First-principles data

r²SCAN+rVV10 run on bare W(110), surface W atom (bonded to 10 W, and to F of the adsorbate; level with the adsorbate-free surface's top heavy atom; one of 2 alike) beside reacted CF2 (split into CF (on W) and F (on W)), coverage 0.88 per nm² (remark: other products may be lower) finished: minimum bond distance r_min(W–W) = 2.67 Å, longest W-W bond distance = 3.20 Å, W–F bond length to the adsorbate = 2.11 Å
r²SCAN+rVV10 on rescaled r²SCAN geometries run on CTa2 (space group P-3m1, No. 164), B hopping between interstitial positions (remark: not checked against measurements; a lower path may have been missed) finished: Em (3D diffusion, without ZPE) = 3.84 eV, energy barrier to diffusion in 3D with zero-point vibrational energy from r2SCAN = 3.83 eV
r2SCAN run on amorphous In-Ga-Zn-O (In:Ga:Zn = 1:3:6), Zn atom (bonded to 4 O; 3.70 Å from the defect) at an O vacancy with one H 2.5 Å away (charge -1; as H on metal; the missing O was bonded to 1 Ga and 2 Zn; the metals nearest to the vacant site are Zn at 1.3 Å, Ga at 1.7 Å, Ga at 2.8 Å, Zn at 2.9 Å and Zn at 3.4 Å) (remark: such values missed their lab check; a learned potential made the glass; metals trap two of the electrons, and in HSE06 such forms are almost never as stable as charge +1) finished: ⁶⁷Zn quadrupolar coupling constant C_Q = 31.7 MHz, EFG tensor asymmetry = 0.21
HSE06-D3(BJ)//r²SCAN+rVV10 run on fluorine-terminated m-ZrO2(-111) with a F surface density of 18.0 nm⁻², reaction Zr(C2H5)* + F* + C2H6(g) → Zr(C2H5)2* + HF(g) at a top Zr atom (originally bonded to 6 F; already out on the surface, 6.4 Å from its lattice site), in a rebuilt form of the surface, 1.33 nm² cell (remark: not checked against measurements; includes a rearrangement of the surface; the surface has many rebuilt forms, and lower ones may exist; the surface is metastable, as it has a lower form) finished: reaction energy of ligand uptake = 2.36 eV
rev-vdW-DF2 run on decomposition of Si2H6* to SiH3SiH2* + H* over silicon-terminated tetragonal MoSi2(112) with preadsorbed fluorine (16.9 atoms/nm²), 1.24 nm² cell (remark: not checked against measurements; the surface itself rearranges; the layer rearranges into a higher form than its reference, and a lower one may exist; the layer has a lower arrangement that the search missed; may include a further rebuilding of the surface) finished: ΔEr (each adsorbed species calculated separately) = 0.60 eV
r²SCAN molecular dynamics run on non-crystalline Al2O3 with F, in reconstructed form, one impact of a neutral 25 eV Ar atom, incident along the normal, aimed at a point 0.1 Å from the highest atom, which is F, on a line that passes 0.07 Å from F 1.3 Å above the top and 0.98 Å from Al at the top, slab at 0 K, depths below the host's highest atom, negative above it (remark: one trajectory, not a mean; a learned potential made the glass) finished: projectile nearest-neighbour distance after 100.9 fs = 2.81 Å, projectile nearest-neighbour distance after 142.9 fs = 2.62 Å, projectile nearest-neighbour distance after 181.9 fs = 2.57 Å, projectile nearest-neighbour distance after 237.7 fs = 3.03 Å, projectile nearest-neighbour distance after 264.7 fs = 3.66 Å
r²SCAN+rVV10 run on fluorinated wurtzite ZnO(10-10) with 11.9 F/nm², ligand transfer F* + SiH4 → H* + SiH3F, which hands H to a top Zn atom (originally bonded to 4 F and 1 O), 1.34 nm² cell (remark: the surface is metastable, as it has a lower form) finished: d_H-Zn (new bond, product) = 1.57 Å
optB88-vdW//rev-vdW-DF2 run on reaction Ir(EtCp)(cod)* → Ir(cyclo[C(CH2CH2)CHCHCHCH])(cod)* + H* on Ir(100), cod: 1,5-cyclooctadiene (remark: this method puts whole depositions too far uphill; an adsorbate's ring lies on the surface, and has nearly left its metal) finished: ΔEr (each adsorbed species calculated separately) = -3.16 eV
r2SCAN run on amorphous In-Zn oxide (In:Zn = 1:2), O atom (bonded to 1 In and 3 Zn; 2.67 Å from the defect) at an O vacancy (charge 0; the missing O was bonded to 2 In and 2 Zn; nearest metals Zn at 1.7 Å, In at 2.1 Å, In at 2.1 Å, Zn at 2.7 Å and Zn at 3.3 Å) (remark: such values missed their lab check; a learned potential made the glass; it may ionize in a larger cell) finished: ¹⁷O NMR quadrupolar coupling parameter C_Q = -2.03 MHz, EFG tensor asymmetry = 0.47
PBEsol on rescaled r²SCAN geometries run on AlNi3 (space group Pm-3m, No. 221), P at a vacancy trap on the Al sublattice, P next to 12 Ni, including the vacancy's formation, P taken from P2 gas, removed Al referred to the pure element (remark: not checked against measurements; run without spin, though r2SCAN would give the crystal moments) finished: E_sol (no ZPE) = -0.92 eV, dissolution energy with r2SCAN zero-point correction = -0.92 eV
ωB97M-V/SMD//B3LYP-D4 run on the aqueous cleavage of the Si-H bond of Si(SiH3)F2-H (a cluster model of silicon) by HF with H3O⁺, 3 further explicit waters, etchant at 1 mol/L, its parts already together, associative path (remark: this method missed its lab check) finished: effective activation Gibbs energy at 25 °C (maximum rise above the lowest preceding minimum, reactants included) = 66.7 kJ/mol, decadic logarithm of the Eyring–Polanyi rate per bond in s⁻¹ at 25 °C with the pre-formed etchant complex at 1 mol dm⁻³ = 1.1
r²SCAN-D4//ωB97X-D3(BJ) run on the gas-phase abstraction Cu(Me-amd) + O → Cu(CH3NC(CH3)NCH2) + OH, Me-amd: N,N'-dimethylacetamidinate (remark: the same calculation in ωB97M-V missed its lab check on activation energies; the saddle lies below the separated products) finished: transition-state enthalpy relative to the separated reactants at 298 K for the triplet pathway = -251.4 kJ/mol
RPBE//r²SCAN+rVV10 run on F/4H-SiC(11-20) at 14.9 F per nm², starting from the bare surface, 1.07 nm² cell (remark: a rebuilt layer, which a real surface needn't reach; r2SCAN+rVV10 missed its lab check on level shifts) finished: modification-induced vacuum level shift, measured against the potential deep inside the slab = 1.91 eV
harmonic transition-state theory on r²SCAN+rVV10//rev-vdW-DF2 run on hydrogen loss from adsorbed N2H4 (N2H4* → NH2NH* + H*) on the Ru(0001) slab carrying 1.9 preadsorbed C5H4Me groups per nm², 1.59 nm² cell (remark: the same calculation in rev-vdW-DF2 missed its lab check on clean surfaces' barriers; any barrier to entering the layer is left out) finished: log10 of the reactive uptake coefficient at 300 °C, excluding site blocking by the layer = 0.0
TASK run on near-interface V_O, amorphous HfO2 on 1L WSe2, 5.2 Å into the amorphous HfO2 from interface 1, at a site bonded to 4 Hf (remark: one site in one model; a nearby site is lower; a lower state of another sort isn't counted; a lower structure may be missing; the same calculation in HSE06 missed its lab check) finished: trap energy above the valence band of 1L WSe2, +2/0 transition = 1.36 eV
HSE06 on r²SCAN geometries run on amorphous Ga-Zn oxide (Ga:Zn = 1:5), Zn atom (bonded to 4 O; 3.00 Å from the defect) at an O vacancy holding two H (charge 0; as two H on metals; the missing O was bonded to 4 Zn; nearest metals Zn at 2.0 Å, Zn at 2.1 Å, Zn at 2.4 Å, Zn at 2.8 Å and Zn at 2.9 Å) (remark: such values missed their lab check; a learned potential made the glass; includes a lasting rearrangement of the glass; the sign means little, as η is near 1) finished: ⁶⁷Zn quadrupolar coupling constant C_Q = 12.7 MHz
r2SCAN run on amorphous In-Zn mixed oxide with a molar In-to-Zn ratio of 2:1, In atom (bonded to 6 O; 2.67 Å from the defect) at interstitial H (charge +1; as a hydroxyl; nearest metals Zn at 2.4 Å, In at 2.6 Å, In at 2.7 Å, In at 2.7 Å and Zn at 3.0 Å) (remark: not checked against measurements; a learned potential made the glass; includes a lasting rearrangement of the glass; without the cell's charged background, about 0.2 eV higher per unit of positive charge; with the core hole its sign may differ) finished: initial-state contribution to the In 1s binding energy shift from the average over In atoms in the defect-free film = -0.12 eV, In 1s binding energy shift in the initial-state approximation, relative to the same atom without the defect = 0.22 eV
HSE06 ΔSCF on r²SCAN+rVV10 geometries run on ZrO2(-111) (monoclinic, clean surface), Si atom (bonded to H and 3 N, and to O of the surface) of intact adsorbed SiH(NMe2)3, coverage 0.75 per nm² (remark: not checked against measurements) finished: Si 2p3/2 core-level shift relative to Si bonded to H and 3 N in gas-phase SiH(NMe2)3 = -0.19 eV
PBE0-D3(BJ) on r²SCAN+rVV10 geometries run on amorphous Si52N56H16 (a model of Si-rich SiN:H at 13 at.% H concentration), one H2 molecule (remark: not checked against measurements; the glass is a bond-switching model; in some cells what the saddle joins is unconfirmed, or a lower path may be missing, or the top is approximate, as no saddle converged) finished: energy barrier for permeation from the gas phase to the highest saddle point on the most favourable path through the glass, median across 5 simulation cells = 1.43 eV, median diffusion barrier over 5 cells (highest point on the lowest-barrier path through the glass, relative to the lowest-energy site) = 1.48 eV
optB88-vdW//rev-vdW-DF2 run on reaction Al(Me-amd)Cl* → Al(Me-amd)* + Cl* on Al/Cu-terminated η2-CuAl(001) (axes b < c < a), Me-amd: N,N'-dimethylacetamidinate (remark: this method puts whole depositions too far uphill) finished: ΔEr (each adsorbed species calculated separately) = 0.73 eV
ωB97M-V/SMD//B3LYP-D4 with no outer waters run on [AsO(C6H4O2)]⁻(aq), trigonal pyramidal, singlet, ligand bound by 2 phenolic O; ligand, in any protonation state: catecholate finished: IAO-derived charge on the arsenic atom = 1.27 e, ligand IAO charge, catecholate = -1.15 e, IAO-derived charge on the oxo (=O) ligand = -1.12 e
r2SCAN run on amorphous Ga-Zn mixed oxide with a molar Ga-to-Zn ratio of 1:2, Zn atom (bonded to 4 O at 1.86 to 2.30 Å), defect-free, quenched sample 6 (remark: such values missed their lab check; a learned potential made the glass; the sign means little, as η is near 1) finished: ⁶⁷Zn quadrupolar coupling constant C_Q = 41.7 MHz, EFG tensor asymmetry = 0.94
rev-vdW-DF2 run on the reaction BH* → B* + H* on Rh(100) (remark: this method missed its lab check; the saddle is mainly another motion than the bond's breaking) finished: forward barrier Ea,fwd, referenced to the adsorbed reactant = 0.00 eV
RPBE on r²SCAN geometries run on MoP (space group P-6m2, No. 187), vacancy-mediated Ge diffusion, on P's site, paired with a vacancy of P, rich limits set by the pure elements or spontaneous vacancies, ignoring other compounds (remark: the same calculation in r2SCAN missed its lab check; diffusion in real samples may be far faster) finished: diffusion activation energy at the equilibrium vacancy concentration under Mo-rich conditions = 3.33 eV, diffusion activation energy at the equilibrium vacancy concentration under P-rich conditions = 4.58 eV
rev-vdW-DF2 run on elementary step SiCl2N(CH3)2* → N(CH3)2* + SiCl2* on Ti5Si3(0001) with mixed Si/Ti termination (remark: this method missed its lab check; the program warned about an electronic state) finished: forward barrier Ea,fwd, referenced to the adsorbed reactant = 1.38 eV
HSE06 on r²SCAN geometries run on amorphous In-Ga-Zn oxide (In:Ga:Zn = 3:1:1), Zn atom (with a share of the trapped electrons; neighbours O at 1.98, 2.02 and 2.06 Å; nearest metal In at 2.55 Å; 1.66 Å from the defect) at an O vacancy holding one H (charge -1; as H on metal; the missing O was bonded to 2 In and 2 Zn; nearest metals Zn at 1.7 Å, In at 1.9 Å, Zn at 2.2 Å, In at 2.4 Å and Zn at 3.3 Å) (remark: such values missed their lab check; a learned potential made the glass; it may ionize in a larger cell; metals trap two of the electrons, and in HSE06 such forms are almost never as stable as charge +1) finished: ⁶⁷Zn quadrupolar coupling constant C_Q = 12.5 MHz, EFG tensor asymmetry = 0.80
ωB97M-V/SMD//B3LYP-D4 with no outer waters run on aqueous [Ru(C2H5O7P2)(OH)(H2O)2] complex, octahedral, triplet, ligand bound by 1 alcohol O and 2 phosphoryl O, protonated at phosphoryl O ×2; ligand, in any protonation state: 1-hydroxyethane-1,1-diphosphonate finished: energy of the highest occupied molecular orbital = -9.600 eV, lowest unoccupied MO energy (orbital may be spatially diffuse) = -1.772 eV, continuum-model energy of solvation = -227.3 kJ/mol, dipole moment = 11.24 D
HSE06 run on ordered Ga0.5Al0.5Sb (space group P-4m2, No. 115), As interstitial, an ordered alloy finished: d_min(As–Ga), q = +1 = 2.36 Å, d_min(As–Ga), q = -1 = 2.39 Å
r²SCAN-D4/SMD//B3LYP-D4 run on aqueous cleavage of the Sn-O bond of Sn(OH)3-OIn(OH)2(H2O) (a cluster model of an oxide of In, Ga, Zn or Sn, such as IGZO or ITO) by F⁻, 3 further explicit waters, etchant at 1 mol/L, a path on which the metal first binds the new group (remark: this method missed its lab check; the change with temperature is unreliable; the metal has fewer neighbors than in many solids, so may react far more easily than its film; the metal may hold too few waters; ωB97M-V's barriers on metals are below measured ones; forms with a further bridge, which can be much lower, were left out) finished: decadic logarithm of the Eyring–Polanyi rate per bond in s⁻¹ at 80 °C with etchant at 1 mol dm⁻³ = 4.5
r2SCAN run on amorphous Ga-Zn mixed oxide with a molar Ga-to-Zn ratio of 5:1, O atom (of a hydroxyl; neighbours Ga at 1.89 Å (which has 4 O), Ga at 2.10 Å (6 O); H at 0.967 Å; 0.97 Å from the defect) at interstitial H (charge -1; as a hydroxyl; nearest metals Ga at 2.4 Å, Ga at 2.5 Å, Ga at 2.8 Å, Ga at 3.0 Å and Ga at 3.2 Å) (remark: not checked against measurements; a learned potential made the glass; metals trap two of the electrons; includes a lasting rearrangement of the glass; without the cell's charged background, about 0.2 eV higher per unit of positive charge; with the core hole its sign may differ) finished: initial-state contribution to the O 1s binding energy shift from the average over O atoms in the defect-free film = 0.13 eV, O 1s binding energy shift in the initial-state approximation, relative to the same atom without the defect = 0.30 eV
PBEsol run on clean Si(111)-2×2 with adatoms, band of the rock of GeH3 bonded to Si (mixed with the motion of the slab's own bonds; 4 modes per cell) at the reacting site after the step Ge2H6(g) → GeH3* + GeH3* (at an adatom and the nearest rest atom (bare Si and bare Si)), 1.5 nm² cell (remark: not checked against measurements; the product may have lower forms) finished: surface-normal component of the infrared intensity per cell = 0.6 km/mol
PBEsol on HSE06 geometries run on wurtzite AlN (space group P63mc, No. 186), S-vacancy pair (S_N–V_Al), charge +1, spin 3/2, about Cs symmetry, nucleus: S with 3 Al at 2.26 to 2.30 Å, part of the defect, 2.93 Å from the atom with the most spin (remark: the ground state is unsure; the isotropic part lacks core polarization) finished: isotropic hyperfine parameter a for ³³S = 33.3 MHz, b(³³S) [A∥ = a + 2b] = 4.48 MHz